Task: estimate the hybrid DFT (HSE06) result for AgCuCdSnSe₃S (P1).
Answer: volume 25.6 Å³/atom

Q: What does HSE12s give for InB₃P₂As₂ (Amm2) (remark: doubtful)?
A: The calculated band gap is 0.50 eV.

Task: estimate the hybrid DFT (HSE06) result for BaSr₂Ga (P4/mmm) (remark: without LO-TO splitting).
Answer: highest zone-center phonon 111 cm-1

Task: estimate the DD-RSH-CAM result for CdSiS₃ (R3̄).
Answer: calculated smallest direct gap 2.778 eV

Task: estimate the hybrid DFT (HSE06) result for Ge₂SSeTe₂ (P3m1) (constrained to the Hf₂SSeTe₂ lattice).
Answer: density of states within about 0.2 eV of the Fermi level 0.481 states/eV per atom

Q: What does hybrid DFT (HSE06) give for Ta5Mo (C2/m)?
A: The elastic Debye temperature is 287.7 K.

Task: estimate the DFT (PBEsol) result for GePb₂ (P3m1) (remark: without LO-TO splitting).
Answer: highest zone-center phonon 188 cm-1

Q: What does DFT (r2SCAN) give for Na₄BrCl₃ (Pm3̄m)?
A: The calculated band gap is 5.72 eV.

Q: What does hybrid DFT (HSE06) give for CaIrRh (Imma) (remark: without LO-TO splitting)?
A: The highest zone-center phonon is 239 cm-1.

Q: What does hybrid DFT (HSE06) give for CaRhO₆Br (P312)?
A: The calculated band gap is 1.97 eV.

Task: estimate the DFT (PBEsol) result for Y₂Se₂S (P1̄).
Answer: mean electronic relative permittivity 7.192 and long-wavelength refractive index (mean over directions) 2.682

Task: estimate the DFT (PBEsol) result for NaRbS (P4₂/mmc).
Answer: calculated smallest direct gap 1.830 eV

Task: estimate the rVV10 result for gallium trichloride (P1̄) (P = 3 GPa) (remark: without LO-TO splitting).
Answer: highest zone-center phonon 427 cm-1

Task: estimate the DFT (PBEsol) result for WPtRu (P4/nmm).
Answer: bulk modulus 311 GPa

Q: What does MACE-MPA-0 (machine-learned potential) give for MgLaRhSi₂ (I4̄m2)?
A: The lowest optical phonon at the zone centre (negative if imaginary) is 101.4 cm⁻¹.

Q: What does DFT (r2SCAN) give for Sc2NiP (Amm2)?
A: The volume is 16.7 Å³/atom.

Q: What does DFT-LDA give for zinc-blende BeS (F-43m)?
A: The volume is 13.9 Å³/atom.

Q: What does BEEF-vdW give for La6P4SeS (C2/m)?
A: The volume is 27.7 Å³/atom.

Q: What does DFT (PBEsol) give for Hf₃VN₄ (P6̄m2) (constrained to the Hf₃NbN₄ lattice)?
A: The resistivity from phonons at 300 K (in the basal plane) is 142.0 μΩ cm, the resistivity from phonons at 300 K (along c) is 46.67 μΩ cm, the electron-phonon coupling constant λ is 0.813 and the electrons' mean free path at 300 K is 1.992 nm.

Task: estimate the DFT (PBEsol) result for Y2Pt3PdSi2 (P3m1).
Answer: calculated band gap 0.00 eV

Q: What does r²SCAN+D3(BJ) give for cinnabar-type mercury selenide (P3₂21) ((112̄0) biaxial strain, ε = -1.5%)?
A: The energy relative to the unstrained cell is 2.025 meV/atom and the mean in-plane stress, positive in tension is -0.845 GPa.

Q: What does DFT (PBEsol) give for K₂NaRhI₄Br₂ (C2/m)?
A: The lowest optical phonon at the zone centre (negative if imaginary) is -31.30 cm⁻¹, the mean electronic relative permittivity is 4.040 and the long-wavelength refractive index (mean over directions) is 2.010.

Q: What does r²SCAN+rVV10 give for tungsten difluoride dioxide (Cmcm)?
A: The volume is 12.4 Å³/atom.

Task: estimate the HSE12s result for Cs₂IrClBr₅ (I4mm).
Answer: magnetic moment 0.11 μB/atom